First-principles data

Crystal, Case, Method, Remark, Result
amorphous GeSe2, "reaction Se-Se + HBr → Se-Br + H-Se of one molecule with one Se-Se bond, at one 2.41 Å bond picked for a low transition state, with the attacked Se bonded to 1 Ge and 1 Se, and the leaving Se to 1 Ge and 1 Se at an angle of 86° to the bond", PBE0-D3(BJ) on r²SCAN+rVV10 geometries, "barely checked against measurements; a learned potential made the glass; probably about 0.2 eV too low, to judge by coupled cluster on molecules", transition-state energy (relative to the free gas and the empty glass) 0.70 eV; activation barrier (from the molecule's lowest state beside the bond) 1.10 eV
"Ge(100)-(2×1), with one OH and one H on each dimer, and every OH on the same side of the row", "surface Ge atom (bonded to O and 2 Ge, and to O of the adsorbate; 1.6 Å below the adsorbate-free surface's top heavy atom) beside reacted O2 (inserted into a surface Ge-Ge bond), coverage 0.78 per nm²", r²SCAN on r²SCAN+rVV10 geometries, other products may be lower, "Bader charge of Ge (ground state) 1.16 e; Bader charge of Ge (with the core hole, counting its charge) 1.08 e"
α-Ga2O3 (R-3c) doped with H on 2.08% of the O sites (1.3×10²¹ cm⁻³), "neutral dopants on a regular lattice, r2SCAN cell of the dopant-free crystal, SOC off", DFT (r2SCAN), not checked against measurements, number of free electrons per dopant 1
Ga2O3 in the amorphous state, "reaction Ga-O + HCl → Ga-Cl + H-O of one molecule with one Ga-O bond, one bond selected for low TS and product energies, r = 1.79 Å, CN(attacked Ga) = 4 O, CN(leaving O) = 2 Ga, angle at the leaving atom 103°", r²SCAN on r²SCAN+rVV10 geometries, the same calculation in r2SCAN+rVV10 missed its lab check on reaction energies; a learned potential made the glass; other bonds change too; the search is unsure in glasses with a metal; the molecule falls apart with no barrier; the attacked bond doesn't fully break, "reaction energy (from the free gas and the empty glass, negative if favourable) -1.30 eV"
amorphous In-Zn oxide (In:Zn = 1:3), "O atom (bonded to 1 In and 2 Zn; to 1 In and 3 Zn without the defect; 2.91 Å from the defect) at interstitial H (charge -1; as a hydroxyl; nearest metals Zn at 2.2 Å, Zn at 2.4 Å, Zn at 2.5 Å, Zn at 2.5 Å and Zn at 2.6 Å)", DFT (r2SCAN), "such values missed their lab check; a learned potential made the glass; it may ionize in a larger cell; metals trap two of the electrons, and in HSE06 such forms are almost never as stable as charge +1", quadrupole coupling C_Q of ¹⁷O 5.25 MHz; field-gradient asymmetry η 0.33
bilayer PbBr2 of CdI2 type with parallel layers in AbC/AbC stacking, "sites labeled bottom to top, uppercase for anions and lowercase for cations", optB86b-vdW, not checked against measurements; sensitive to the choice of valence shells, interlayer spacing between the facing atomic planes 2.942 Å
α-cristobalite SiO2(101) with 4.9 single silanols per nm², "C atom (in a molecule with no bond to the surface; bonded to 2 H, N and C) of intact adsorbed HNEtMe, coverage 0.61 per nm²", r²SCAN ΔSCF on r²SCAN+rVV10 geometries, "not checked against measurements; at best metastable, as a reacted form is lower", "core-level C 1s binding-energy shift (relative to C bonded to 2 H, N and C in gaseous HNEtMe) 0.31 eV; initial-state part of the C 1s shift (relative to C bonded to 2 H, N and C in gaseous HNEtMe) 0.99 eV; final-state (screening) part of the C 1s shift (relative to C bonded to 2 H, N and C in gaseous HNEtMe) -0.68 eV"
the reaction SiHCl3* → SiHCl2* + Cl* on Ni/Si-terminated NiSi(111) precovered with 7.8 Ni per nm², 1.16 nm² cell, rev-vdW-DF2, "this method missed its lab check on clean surfaces' barriers; only an estimate, as no saddle converged", energy of the transition state relative to the gas-phase reactant -1.43 eV